First-principles data

- LiNbO3-type MgTiO₃, vanadium dopant on a Ti site, substitution level 1/8: HSE06 calculated highest occupied to lowest unoccupied eigenvalue gap 2.569 eV, total spin moment per cell 1 Bohr magnetons, maximum site-projected spin moment 0.944 Bohr magnetons
- CdHgSSe (#156): PBEsol calculated highest occupied to lowest unoccupied eigenvalue gap 0.000 eV
- SnGe6Si (Amm2), neutral Ge vacancy (site 1 of 4), 32-atom cell: PBEsol calculated highest occupied to lowest unoccupied eigenvalue gap 0.000 eV
- Ba₂CuWO₆ (#139), neutral point defect v_Ba, 30 atoms/cell: HSE06 calculated highest occupied to lowest unoccupied eigenvalue gap 0.000 eV, total spin moment per cell 1.002 Bohr magnetons, maximum site-projected spin moment 0.705 Bohr magnetons
- MgAl₂O₄ (#63), point defect Au_Mg, substitution level 1/10: DSH calculated highest occupied to lowest unoccupied eigenvalue gap 4.913 eV, total spin moment per cell 1 Bohr magnetons, maximum site-projected spin moment 0.583 Bohr magnetons
- MgGeAs2 (I-42d), Co substituting for Ge, 1 in 10: HSE06 calculated highest occupied to lowest unoccupied eigenvalue gap 0.000 eV
- Ruddlesden-Popper SrGd₂Al₂O₇, neutral point defect v_Sr, 48 atoms/cell: HSE06 calculated highest occupied to lowest unoccupied eigenvalue gap 0.000 eV, total spin moment per cell 54 Bohr magnetons, maximum site-projected spin moment 6.853 Bohr magnetons
- CaMg₂MnSe₄ (#69), point defect Bi_Se (next to 1 Ca, 4 Mg and 1 Mn), substitution level 1/16: r2SCAN0 calculated highest occupied to lowest unoccupied eigenvalue gap 1.284 eV, total spin moment per cell 1 Bohr magnetons, maximum site-projected spin moment 4.561 Bohr magnetons